DFT results

Task: estimate the r²SCAN+rVV10 result for V(S)^{×} in Ti4InN2S (P-6m2, no. 187) (supercell size: 32 atoms, reference: pure elements).
Answer: defect formation energy 3.76 eV

Q: What does OFR2 give for B(i)^{×} in SrNb5O8 (P4/m, no. 83) (supercell size: 28 atoms, reference: pure elements) (remark: doubtful: it includes the strain energy of another functional's geometry)?
A: The defect formation energy is 0.00 eV.

Task: estimate the HSE06 result for V(Te)^{×} (next to 2 Rh, 1 Ru and 1 Te) in RuRhTe4 (P21/c, no. 14) (supercell size: 24 atoms, reference: pure elements) (remark: doubtful: it includes the strain energy of another functional's geometry).
Answer: defect formation energy 2.04 eV

Q: What does HSE06 give for a neutral C interstitial in SrScPt2In (I-4m2) (25-atom cell, from the pure elements) (remark: doubtful: it includes the strain energy of another functional's geometry)?
A: The defect formation energy is 1.75 eV.